Computed values

compound; symmetry; functional; remark; ΔH_mix from the Fm-3m end members Pt and Au [meV/atom]
cubic Pt7Au; Fm-3m; DFT-LDA; doubtful; 24.78
tetragonal PtAu; P4/mmm; SCAN; doubtful: it includes the strain energy of another functional's geometry; 102.8